[PET-OMat-S (machine-learned potential)] ordered Sn0.25Si0.75 (space group Cm, No. 8): incompressibility = 57 GPa
[PET-OMat-S (machine-learned potential)] Ca2Rh (space group I4/mcm, No. 140): incompressibility = 43 GPa
[MACE-MPA-0 (machine-learned potential)] Pt6CuAgZn (space group Fmm2, No. 42): incompressibility = 192 GPa
[PET-OMat-S (machine-learned potential)] Li2CaAg2P2 (space group R-3m, No. 166): incompressibility = 56 GPa
[PBEsol] Ag12AlSn3 (space group P4/mmm): incompressibility = 104 GPa
[r2SCAN] Sr3In3SnGe2H3 (space group R3): incompressibility = 44 GPa
[PBEsol] aluminium monosulfide (AlS) (space group Pnnm, No. 58): incompressibility = 30 GPa
[r2SCAN] Nb8Co (space group I4/mmm, No. 139): incompressibility = 184 GPa